Calculated properties

monoclinic CdZn2O3 (space group Cm), (001) biaxial strain, ε = +2.4% by PBEsol -> unit-cell parameter a 17.77 angstrom, lattice parameter b 3.394 angstrom, cell parameter along the c axis 5.736 angstrom, volumetric mass density 5.951 g/cm3, nearest-neighbor distance averaged over all atoms 2.013 angstrom, d_min(O–first shell) 1.943 angstrom
orthorhombic WMoSi4 (space group Cmmm), (100) biaxial strain, ε = -3% by LDA -> unit-cell parameter a 4.546 angstrom, lattice parameter b 7.541 angstrom, cell parameter along the c axis 4.362 angstrom, volumetric mass density 8.710 g/cm3, nearest-neighbor distance averaged over all atoms 2.506 angstrom, d_min(W–first shell) 2.515 angstrom
TiTaNbN3 (space group Imm2), -0.5% uniaxial strain along [010] by r2SCAN -> unit-cell parameter a 3.062 angstrom, lattice parameter b 4.323 angstrom, cell parameter along the c axis 9.355 angstrom, volumetric mass density 9.755 g/cm3, nearest-neighbor distance averaged over all atoms 2.134 angstrom, d_min(Ti–first shell) 2.066 angstrom
trigonal Zn2STe (space group P3m1) by PBEsol -> unit-cell parameter a 4.041 angstrom, cell parameter along the c axis 19.86 angstrom, volumetric mass density 5.152 g/cm3, nearest-neighbor distance averaged over all atoms 2.411 angstrom, d_min(S–first shell) 2.302 angstrom, d_max from S to its first coordination shell 2.421 angstrom